formula  space group  case  experimental value  method  remark  enthalpy of formation [eV atom⁻¹]
Na$_4$Mn$_5$O$_{12}$  P$\bar{3}$  -  -  PBE+U  -  -1.81
LaLu2ScO6  P3m1  -  -  LAK  doubtful: it includes the strain energy of another functional's geometry  -3.80
GeTaCSn  P3m1  -  -  DFT-PBEsol  -  0.37
ordered Hf$_{0.5}$Zr$_{0.5}$S$_2$  R$\bar{3}$m  -  -  DFT-PBEsol  -  -1.36
mercuric chloride  -  two-dimensional (2D) nanosheet  -  PET-MAD-S 1.6 (machine-learned potential)  -  -0.74
ordered ZnGa$_{0.5}$Al$_{1.5}$O$_4$  Cm  -  -  DFT-PBE  -  -2.25
ordered HgSe$_{0.25}$Te$_{0.75}$  P$\bar{4}$m2  -  -  DFT (r2SCAN)  -  -0.20
TiNbN$_2$  C2/m  -  -  PET-OMAD-S (machine-learned potential)  -  -1.58
HfTiN2  C2/m  -  -  DFT (r2SCAN)  -  -1.97
cadmium chloride  P$\bar{4}$m2  -  CdCl2 (R-3m): formation enthalpy -92.149 kcal/mol (298 K)  DFT (LDA)  -  -1.16
Ca$_2$SbPO$_6$  Fm$\bar{3}$m  -  -  DFT-PBE  -  -1.98
Sr3ZnPtO6  R-3c  -  -  MACE-MPA-0 (machine-learned potential)  -  -2.15